DFT results

Formula	Symmetry	System	Method	Remark	Result	measured
orthorhombic NbMo (010)	Cmmm, no. 65	18.2 Å thin film	PET-OMAD-S (machine-learned potential)	-	surface energy 2.56 J/m²	-
Ga5AlAs6	P3m1	neutral Ga vacancy (site 2 of 5), 36-atom cell	r²SCAN	-	mean outward shift of the defect site's first shell of neighbours -0.155 Å; largest shift of a host atom 0.194 Å	-
PbO	-	sheet	GGA-PBEsol	-	electron affinity 2.14 eV	-
monoclinic LiMg2Sn	Cm, no. 8	-	PET-OMat-S (machine-learned potential)	without LO-TO splitting	highest zone-center phonon frequency 295 cm⁻¹	-
orthorhombic GaAl2As3 (001)	Immm, no. 71	16.8 Å thin film	GGA-PBEsol	-	mean distance to the nearest neighbour 2.577 Å; distance between the film's outermost nuclei 15.27 Å; shortest distance between two atoms 2.509 Å	-
monoclinic ZnTiAs2S8	C2, no. 5	sheet, 2 layers thick	LDA	-	ionization potential 6.07 eV	-
fluorite-type PtGa2 (110)	-	6.3 Å thin film	GGA-PBEsol	-	surface energy 1.21 J/m²	-
tetragonal TiNbO4 (100)	I-4m2, no. 119	3.9 Å thin film	BLYP	-	density of states within about 0.2 eV of the Fermi level 0.389 states/eV per atom	-
Si3GeO8	C2	-	GGA-PBE	-	mean electron effective mass 0.62 electron masses	-
orthorhombic WTiO4 (100)	Imm2, no. 44	6.0 Å thin film	GGA-PBEsol	-	ionization potential 4.04 eV	-
Mg2Zn2S3Se	P3m1	(11-20) surface, 9.9 Å film	LDA	-	ionization potential 6.03 eV	-
trigonal ordered Ge1.5Si1.5N4	P31c, no. 159	neutral germanium self-interstitial, 28-atom supercell	r²SCAN	-	largest shift of a host atom 0.306 Å	-
orthorhombic Be2Mg2ZnO5	Imm2, no. 44	-	MACE-MPA-0+D3(BJ) (machine-learned potential)	-	formation energy -2.52 eV per atom	-
orthorhombic ordered Sn0.5Si0.5O2 (010)	Cmmm, no. 65	9.7 Å thin film	GGA-PBEsol	-	mean distance to the nearest neighbour 1.849 Å; distance between the film's outermost nuclei 8.772 Å; shortest distance between two atoms 1.726 Å	-
monoclinic BiSbSeTe2	Pm, no. 6	-	HSE06@PBE	-	theoretical band gap 0.46 eV	-
orthorhombic tridymite (SiO2)	C2221, no. 20	-	LDA	doubtful: it includes the strain energy of another functional's geometry	formation energy -3.14 eV per atom	SiO2 (amorphous, glass): formation enthalpy = -903.49 kJ/mol
orthorhombic VSn2MoO8	Imm2, no. 44	-	PET-OMat-S (machine-learned potential)	-	volume 11.9 Å³ per atom	-
MnP-type PdGe (001)	Pnma, no. 62	12.7 Å thin film	GGA-PBE	-	surface energy 1.18 J/m²	-
Zn2SSe	P-4m2	neutral Se vacancy, under +3% of biaxial strain in the (001) plane, 32-atom cell, from the pure elements	PET-OMat-S (machine-learned potential)	-	formation energy 3.54 eV	-
CoNiCu	I4mm	(100) surface, 4.9 Å film	r²SCAN	-	work function 4.35 eV	-
Pt2Pd4Si3	Amm2	Sb substituting for Si (next to 5 Pd and 4 Pt), 8.33% Sb	TPSS	-	density of states within about 0.4 eV of the Fermi level 0.191 states/eV per atom	-
orthorhombic PtPdSi2	Pmc21, no. 26	-	GGA-PBEsol	-	formation energy -0.68 eV per atom	-
ordered In0.5Al0.5S0.5Se0.5	-	sheet	PBE0@PBE	-	theoretical band gap 3.45 eV	-
rhombohedral Si9C	R3m, no. 160	neutral silicon-site vacancy (site 8 of 9), 40-atom supercell	GGA-PBE	-	density of states within about 0.4 eV of the Fermi level 0.155 states/eV per atom	-
rhombohedral ordered In0.5Ga0.5Se0.5Te0.5	R3m, no. 160	sheet, 3 layers thick	GGA-PBEsol	doubtful	electron affinity 4.91 eV	-
211 MAX phase V2AlC	-	-	r²SCAN	-	density of states within about 0.4 eV of the Fermi level 0.535 states/eV per atom	-
Sc2BiSbSe4Te2	Cm	-	PET-OMat-S+D3(BJ) (machine-learned potential)	-	shear modulus (Hill average) 24.07 GPa; Young's modulus (Hill average) 61.04 GPa; Poisson's ratio (Hill average) 0.268	-
orthorhombic ordered Mg0.25Hg0.5Zn0.25S	Pmm2, no. 25	-	GGA-PBEsol	-	bulk modulus 64 GPa	-
NiPt	-	(110) film, about 8 Å thick ({100} on the underlying cubic axes)	GGA-PBE	-	density of states within about 0.2 eV of the Fermi level 1.597 states/eV per atom; spin polarisation near the Fermi level -46.52 %; largest spin moment on one atom 0.793 μB	-
tetragonal BaPbSr2Hf4O12	I4/mmm, no. 139	-	r²SCAN	doubtful: it includes the strain energy of another functional's geometry	formation energy -3.50 eV per atom	-
BiInSb2Te6	Cm	-	PBE+D3(BJ)	-	volume 31.7 Å³ per atom	-
orthorhombic Cd3SSe2	Cmc21, no. 36	-	GGA-PBE	-	hole mass (harmonic mean over directions) 0.222 m_e	-